Computed values

| crystal | symmetry | system | functional | electron affinity [eV] |
|---|---|---|---|---|
| monoclinic Ga2Se5 | C2/m | atomically thin sheet, layer count 1 | LDA | 4.12 |